Compound; Space group; System; Theory; Result
GaCu2SiPS3; Pmn21; -; HSE06 hybrid DFT; calculated band gap 1.3 eV
AgNa3KF5; R3m; -; r2SCAN+U; "density 3.52 g/cm³; energy above competing phases 36 meV/atom"
InLaSb2; P4/nmm; -; r2SCAN meta-GGA; "density 6.88 g/cm³; energy above competing phases 193 meV/atom; cohesive energy 3.55 eV/atom; states at Fermi level 0.58 per eV per atom"
Ba2Cl4O4; Pmn21; -; HISS; "calculated band gap by HISS 7.61 eV; calculated excess of the least direct gap over the band gap by HISS 0.04 eV"
Cl2·H2O; I-4; -; r2SCAN+D4; formation energy -0.7 eV/atom
PtFe3; Pm-3n; no spin; GGA-PBE; formation energy 0.3 eV/atom
ThGeSe; I4/mmm; -; r2SCAN meta-GGA; formation energy -1.5 eV/atom
Rh2MgH5; P4/mmm; -; r2SCAN meta-GGA; "density 5.52 g/cm³; cohesive energy 3.23 eV/atom; states at Fermi level 0.17 per eV per atom"